First-principles data

compound & symmetry & method & magnetization M [μ_B/atom] \\
\hline
Li$_2$NaO$_{12}$Si$_4$Ta & No. 5 & DFT (r2SCAN) & 0.00 \\
O$_{15}$P$_4$Sb$_2$ & No. 147 & r2SCAN+rVV10 & 0.00 \\
calcium cadmium oxide (Ca$_4$CdO$_5$) & No. 139 & DFT (r2SCAN) & 0.00 \\
scandium mercury boride (Sc$_7$Hg$_4$B$_{12}$) & No. 187 & DFT (r2SCAN) & 0.00 \\